Simulation summary

Q: What does harmonic transition-state theory on RPBE//rev-vdW-DF2 give for the H-transfer step from adsorbed CH₃CH₂OH to the Ru(0001) surface, CH₃CH₂OH* → CH₃CH₂O* + H*?
A: The log10 of the forward rate coefficient in s⁻¹ at 200 °C is 6.0, the log10 of the forward rate coefficient in s⁻¹ at 300 °C is 7.2, the log10 of the forward rate coefficient in s⁻¹ at 400 °C is 8.0, the log10 kb (s⁻¹ per site, unit coverages) at 300 °C is 2.1 and the log10 γ at 300 °C, γ = reaction probability per gas-surface collision is -9.3.

Q: What does rev-vdW-DF2 give for bilayer PtS₂ (antiparallel, midway between AbC AcB and AbC BaC) (biaxially strained by +4%, stacking written from the bottom layer up, anion sites capitalized) (remark: not checked against measurements; sensitive to the choice of valence shells)?
A: The energy measured from that of the AbC AcB stacking sequence is 29.14 meV per unit cell and the vdW gap d_vdW (atomic plane to atomic plane) is 2.824 Å.

Task: estimate the scalar-relativistic r²SCAN result for an isolated O⁰–Ir⁰ atom pair (lowest state identified, spin-unrestricted SCF).
Answer: excess of α over β electrons at an interatomic distance of 0.2 Å 1, excess of α over β electrons at an interatomic distance of 0.25 Å 1, excess of α over β electrons at an interatomic distance of 0.3 Å 1, excess of α over β electrons at an interatomic distance of 0.35 Å 3, excess of α over β electrons at an interatomic distance of 0.4 Å 3 and excess of α over β electrons at an interatomic distance of 0.45 Å 3

Q: What does r²SCAN + T-matrix and Boltzmann transport give for a substitutional oxygen impurity at the phosphorus site in zinc-blende indium(III) phosphide (neutral charge state with 1 unpaired electron) (remark: this method missed its lab check; leaves out scattering by the defect's spin or reorientation)?
A: The lattice thermal conductivity at 300 K for a defect concentration of 1 × 10¹⁷ cm⁻³ is 64.2 W/(m K), the lattice thermal conductivity at 300 K for a defect concentration of 1 × 10¹⁸ cm⁻³ is 63.7 W/(m K), the lattice thermal conductivity at 300 K for a defect concentration of 1 × 10¹⁹ cm⁻³ is 59.9 W/(m K), the κL at 300 K with 1 × 10²⁰ defects/cm³ is 41.9 W/(m K) and the κph (T = 300 K, n_def = 1 × 10²¹ cm⁻³) is 20.0 W/(m K).

Q: What does rev-vdW-DF2//r²SCAN+rVV10 give for the reaction [C2H3O2]* + TiCl4 → Cl* + [C2H3O2]TiCl3 at a full inhibitor layer of acetic acid (bound by AcOH + NH2* → C2H3O2* + NH3; 4.3 per nm²) on a-Si₃N₄ surface bearing 4.3 NH₂ groups and 4.3 NH groups per nm² (in-plane cell area 1.16 nm²) (remark: not checked against measurements; its edge-sharing tetrahedra may be unusually reactive; one patch of a glass that a learned potential made; the slab has a lower form)?
A: The TS energy relative to separated reactants is 0.68 eV, the activation energy from the adsorbed state is 1.47 eV and the reaction energy including product desorption, relative to the separated reactants is 0.32 eV.

Q: What does PBEsol give for the band of the O-H stretch of weakly hydrogen-bonded OH bonded to Hf (one mode per cell) at the reacting site before the step (O)2HfCl2* + H2O → (O)2HfCl(OH)* + HCl (earlier: HfCl4 binds at O-H and loses Cl as HCl, then the grafted group loses Cl as HCl to another O-H) on hydroxylated m-HfO₂(1̄11) with 2.3 terminal and 2.3 bridging OH groups per nm² (1.3 nm² per periodic cell) (remark: not checked against measurements; rough, from few k-points)?
A: The infrared intensity per cell, sum of the two in-plane polarizations is 310 km/mol.

Q: What does a collision-limit estimate on ωB97M(2)//PBE0-D3(BJ) give for the gas-phase reaction Sb(NEt2)3 → Sb(NEt2)2 + NEt2 (remark: not checked against measurements)?
A: The log10 k∞ (s⁻¹), upper bound, 200 °C is -4.9, the log10 k∞ (s⁻¹), upper bound, 300 °C is -0.4 and the log10 k∞ (s⁻¹), upper bound, 400 °C is 2.8.

Task: estimate the r²SCAN+rVV10//rev-vdW-DF2 result for the H-transfer step from adsorbed BH₂N(CH₃)₂ to the W(110) surface, BH₂N(CH₃)₂* → BHN(CH₃)₂* + H* (remark: the same calculation in rev-vdW-DF2 missed its lab check).
Answer: reaction barrier measured from the adsorbed reactant 0.43 eV and Ea,app (from the gas-phase reactant) -2.70 eV

Task: estimate the DD-RSH-CAM result for F on O's site in ferroelectric LiTaO3 in R3c.
Answer: d_min(F–Li), q = +1 2.10 Å, displacement of F from the lattice site in charge state +1 0.07 Å, d_min(F–Li), q = 0 2.04 Å and displacement of F from the lattice site in charge state 0 0.11 Å

Task: estimate the CCSD(T)//PBE0-D3(BJ) result for the gas-phase reaction AlCpI2 → AlCp + I2 (remark: the same calculation in ωB97M-V missed its lab check on main-group barriers; the saddle lies below the separated products; a bond opens before this saddle, over an unknown barrier).
Answer: enthalpy of activation at 298 K for a single step 280.9 kJ/mol

Q: What does RPBE//r²SCAN+rVV10 give for the etch step (*Ge)3GeH + HF(g) → (*Ge)3GeF + H2(g) (HF replacing H) on (111) surface of germanium with every outermost atom terminated by a single hydrogen atom (A_cell = 1.25 nm²) (remark: r2SCAN+rVV10 missed its lab check on barriers)?
A: The activation barrier relative to the adsorbed reactants is 1.41 eV, the barrier height relative to the separated reactants is 1.43 eV and the activation energy of the reverse reaction starting from the adsorbed products is 1.75 eV.

Q: What does r²SCAN+rVV10//rev-vdW-DF2 give for EtCpH adsorbed on the Mo(110) surface (EtCpH: 1-ethylcyclopentadiene) (remark: the same calculation in rev-vdW-DF2 missed its lab check on binding energies)?
A: The ΔG of adsorption at 200 °C and a pressure of 10 Pa, harmonic adsorbate model is -1.50 eV, the ΔG of adsorption at 300 °C and a pressure of 10 Pa, harmonic adsorbate model is -1.20 eV and the ΔG of adsorption at 400 °C and a pressure of 10 Pa, harmonic adsorbate model is -0.90 eV.

Task: estimate the ωB97M-V/SMD//B3LYP-D4 result for Ta–O bond cleavage in TaO(OH)₂-OTaO(OH)₂ (a cluster model of Ta₂O₅) by HF together with H₃O⁺ in aqueous solution (extra explicit H2O: 3, etchant: 1 mol/L, preassociated, pathway: metal binds incoming ligand first) (remark: this method missed its lab check; the metal has fewer neighbors than in many solids, so may react far more easily than its film; the metal may hold too few waters; ωB97M-V's barriers on metals are below measured ones; forms with a further bridge, which can be much lower, were left out).
Answer: contribution of the gas-phase electronic energy to Δ‡G at T = 25 °C 85.3 kJ/mol, implicit-solvent correction to the activation free energy at 25 °C -14.9 kJ/mol, zero-point component ΔE_ZPE of the Gibbs activation energy at 25 °C -0.7 kJ/mol, thermal enthalpy contribution to the Gibbs free energy of activation at 25 °C -2.8 kJ/mol and entropy correction (-TΔS) to the Gibbs activation energy at 25 °C 4.1 kJ/mol

Q: What does optB88-vdW//rev-vdW-DF2 give for CO adlayer on the Si-terminated WSi₂(112) surface (tetragonal phase) (slab cell with a surface area of 1.24 nm²) (remark: not checked against measurements; the surface itself rearranges; at best metastable in rev-vdW-DF2; lies above a mixture of thinner and denser layers in rev-vdW-DF2)?
A: The adsorption energy per adsorbate averaged over the adlayer, 9.6 per square nanometre, negative if bound is -0.64 eV.

Task: estimate the ωB97M-V//r²SCAN+rVV10 result for HCOOH on bare C-type (bixbyite) Y₂O₃(111) (0.52 intact molecules per nm²) (remark: at best metastable, as a reacted form is lower in r2SCAN+rVV10).
Answer: E_slab+ads − E_slab − E_ads,free -1.68 eV

Task: estimate the PBEsol result for a freestanding [100]-oriented nanowire, 0.48 nm in diameter, of cobalt in Fm3̄m, No. 225 (6 atoms per unit cell).
Answer: average bond length change upon relaxation from the ideal cut -4.5 % and greatest width of the nanowire between atomic centres 3.7 Å